formula & symmetry & functional & formation energy [eV/atom] & observed \\
\hline
MnAs & F-43m & r²SCAN & -0.17 & MnAs (P63/mmc): formation enthalpy = -14 kcal/mol (298 K) \\
Fe$_2$RbF$_7$ & I4/mmm, no. 139 & r2SCAN+U & -2.64 & - \\
ordered MnAs$_{0.5}$P$_{0.5}$ & Pmma, no. 51 & r²SCAN & -0.46 & - \\
MnBe & Pm-3m & r²SCAN & -0.14 & - \\
LaCrTeO6 & P312 & r²SCAN & -2.35 & - \\
Mn$_2$YLaSi$_2$ & P4mm, no. 99 & r²SCAN & -0.62 & - \\
SrCsP & P4/nmm, no. 129 & r²SCAN & -0.91 & - \\
Li$_2$CsCl$_3$ & Immm, no. 71 & r²SCAN & -2.13 & - \\
AlNiMn & I4mm, no. 107 & r²SCAN & -0.37 & - \\
Mn$_2$LaSi$_2$ & I4/mmm, no. 139 & PBE & -0.53 & - \\
Sn$_3$Fe$_2$Cr$_3$ & P6$_3$/mmc, no. 194 & PBE & 0.21 & - \\
SrBaB$_2$O$_5$ & I4/mcm, no. 140 & r²SCAN & -2.94 & - \\
Ba$_4$KSb$_3$O & I4/mcm, no. 140 & r2SCAN+rVV10 & -1.58 & - \\